Computed values

Crystal & Space group & Case & Functional & Mean atomic volume [A^3/atom] \\
\hline
MoW2Si6 & No. 12 & -0.75% [100] uniaxial strain & GGA-PBEsol & 13.3 \\
NbTa2N3 & No. 26 & under biaxial strain of +1.5% in the (100) plane & GGA-PBE & 11.8 \\
CuBaP & No. 194 & - & SevenNet-l3i5 (machine-learned potential) & 23.8 \\
Lu2YScO6 & No. 155 & P = 12 GPa & GGA-PBE & 12.9 \\
SnGeSc2Sb2S8 & No. 21 & - & PET-OMat-S (machine-learned potential) & 23.1 \\
ordered Si0.5Ge0.2Sn0.3 & No. 160 & - & GGA-PBEsol & 24.4 \\
VZnLa2O6 & No. 123 & - & PET-OMat-S (machine-learned potential) & 12.3 \\
ordered NaMg0.5Cd0.5 & No. 194 & +3% [1-100] uniaxial strain & GGA-PBE & 28.6 \\
Pd2CoSi6 & No. 139 & - & GGA-PBEsol & 14.5 \\
Cu5Ca & No. 191 & under biaxial strain of -0.5% in the (11-20) plane & GGA-PBEsol & 14.4 \\
Mn3Ca2Ba2HgO8 & No. 123 & - & SevenNet-0 (machine-learned potential) & 17.1 \\
MoRe2O9 & No. 65 & - & CHGNet 0.3.0 (machine-learned potential) & 15.1 \\